Calculated properties

Compound & Symmetry & System & Functional & Result & measured \\
\hline
GeSi3 & P3m1 & +1.6% uniaxial strain along [0001] & GFN1-xTB (tight binding) & lowest optical phonon at the zone centre (negative if imaginary) 79.98 cm⁻¹ & - \\
PbSrTi2O6 & P4mm, no. 99 & - & SevenNet-l3i5 (machine-learned potential) & lowest optical phonon at the zone centre (negative if imaginary) -73.82 cm⁻¹ & - \\
L10 CoNi & P4/mmm, no. 123 & at 10 GPa & DFT (r2SCAN) & lowest optical phonon at the zone centre (negative if imaginary) 209.1 cm⁻¹ & - \\
HfCrC & P3m1 & - & PET-OMat-S (machine-learned potential) & lowest optical phonon at the zone centre (negative if imaginary) 159.8 cm⁻¹ & - \\
In2O & Pn-3m, no. 224 & at 2 GPa & DFT (r2SCAN) & lowest optical phonon at the zone centre (negative if imaginary) -85.60 cm⁻¹ & - \\
PbHgSTe & P3m1, no. 156 & - & DFT (PBE) & lowest optical phonon at the zone centre (negative if imaginary) 11.79 cm⁻¹ & - \\
WC-type MoN & P-6m2, no. 187 & +3% biaxial strain in the (0001) plane & DFT (PBEsol) & lowest optical phonon at the zone centre (negative if imaginary) 449.3 cm⁻¹ & - \\
InAlN2 & Pmn21, no. 31 & at 6 GPa & DFT (PBE) & lowest optical phonon at the zone centre (negative if imaginary) 98.25 cm⁻¹ & - \\
TlGaS2 & P-6m2, no. 187 & - & PET-OMat-S+D3(BJ) (machine-learned potential) & lowest optical phonon at the zone centre (negative if imaginary) 20.15 cm⁻¹ & - \\
trigonal LiNbO3 & - & - & DFT (PBE) & lowest optical phonon at the zone centre (negative if imaginary) 143.2 cm⁻¹ & - \\
cubic K3Bi & Fm-3m & +2% uniaxial strain along [110], other dimensions held & SevenNet-l3i5+D3(BJ) (machine-learned potential) & lowest optical phonon at the zone centre (negative if imaginary) 58.87 cm⁻¹ & - \\
SrTiO3 & R3m, no. 160 & - & DFT (PBE) & lowest optical phonon at the zone centre (negative if imaginary) 106.8 cm⁻¹; mean electronic relative permittivity 5.897; long-wavelength refractive index (mean over directions) 2.428; birefringence (extraordinary less ordinary index) -0.062 & SrTiO3 (Pm-3m): refractive index = 2.409 (single crystal, at 589 nm); SrTiO3 (perovskite, Pm-3m): electronic permittivity = 5.2; SrTiO3 (phase not stated): size of the birefringence = 0.0024 (single crystal, fully 18O-substituted, approximate low-temperature maximum, under 1.40 kV/cm along [110], rotating analyzer) \\
In2GaAsSb2 & P3m1, no. 156 & at 1.5 GPa & RPBE & lowest optical phonon at the zone centre (negative if imaginary) 33.61 cm⁻¹ & - \\
LiLaAg2 & P4/mmm & - & DFT (PBEsol) & lowest optical phonon at the zone centre (negative if imaginary) -40.87 cm⁻¹ & - \\
Al2TeSe & R3m, no. 160 & - & PET-MAD-S 1.6+D3(BJ) (machine-learned potential) & lowest optical phonon at the zone centre (negative if imaginary) 57.96 cm⁻¹ & - \\
NbTaCSi & Pmm2, no. 25 & - & MACE-MPA-0 (machine-learned potential) & lowest optical phonon at the zone centre (negative if imaginary) 70.35 cm⁻¹ & - \\
AlW2 & Fmmm, no. 69 & - & MACE-MPA-0 (machine-learned potential) & lowest optical phonon at the zone centre (negative if imaginary) 59.49 cm⁻¹ & - \\
CdTe & - & +1.2% uniaxial strain along [001] & AM05 & lowest optical phonon at the zone centre (negative if imaginary) 136.6 cm⁻¹ & - \\
Ta2WRu & P4/mmm, no. 123 & +3% uniaxial strain along [110] & DFT (PBEsol) & lowest optical phonon at the zone centre (negative if imaginary) 87.44 cm⁻¹ & - \\
PdTe2 & P-3m1, no. 164 & +1.12% shear strain between [1-100] and [0001] & optB88-vdW & lowest optical phonon at the zone centre (negative if imaginary) 52.77 cm⁻¹ & - \\
Co3Pt2Cu3 & P4mm, no. 99 & - & EAM (force field) & lowest optical phonon at the zone centre (negative if imaginary) 88.15 cm⁻¹ & - \\
CuAu-ordered AlGaN2 & - & - & PET-OMAD-S (machine-learned potential) & lowest optical phonon at the zone centre (negative if imaginary) 245.2 cm⁻¹ & - \\
HfTiN2 & P4/mmm, no. 123 & at 6 GPa & PET-OMat-S (machine-learned potential) & lowest optical phonon at the zone centre (negative if imaginary) 197.5 cm⁻¹ & - \\
Na6CdBr8 & Fm-3m & on the lattice of Na6CdCl8 & DFT (PBEsol) & lowest optical phonon at the zone centre (negative if imaginary) 47.90 cm⁻¹; mean electronic relative permittivity 3.359; long-wavelength refractive index (mean over directions) 1.833; birefringence (extraordinary less ordinary index) 0.000 & - \\